Calculated properties

r²SCAN run on La3TiO4Cl5 [Pnma] finished: hole mass (along b) = 1.0 m_e, hole mass (along a) = 3.1 m_e, hole mass (along c) = 3.4 m_e
r²SCAN run on TlMn(SeO4)2 [C2/m] finished: hole mass (along b) = 3.5 m_e
r²SCAN run on Mg2B2O5 [P1] finished: hole mass (at 21° from [101]) = 1.5 m_e, hole mass (at 11° from b) = 5.3 m_e, hole mass (at 22° from the normal to the bc plane) = 15 m_e
r2SCAN+U+rVV10 run on CuFeBr3Cl [P1] finished: hole mass (along [110]) = 3.4 m_e, hole mass (at 11° from the normal to the ab plane) = 10 m_e, hole mass (at 11° from [1−10]) = 15 m_e
r²SCAN run on CsK2InO3 [C2/m] finished: hole mass (at 10° from [10−1]) = 11 m_e, hole mass (along b) = 12 m_e, hole mass (at 7° from [101]) = 17 m_e
r²SCAN run on Rb2FePu3O12 [C2/m] finished: hole mass (at 12° from the normal to the bc plane) = 3.4 m_e, hole mass (along b) = 5.7 m_e, hole mass (at 12° from c) = 14 m_e
r2SCAN+rVV10 run on FeIn2Se4 [I-42m] finished: hole mass (in the ab plane) = 4.0 m_e, hole mass (along c) = 9.3 m_e
r²SCAN run on NaMg2CoH8 [P-3m1] finished: hole mass (in the ab plane) = 3.0 m_e, hole mass (along c) = 1.0 m_e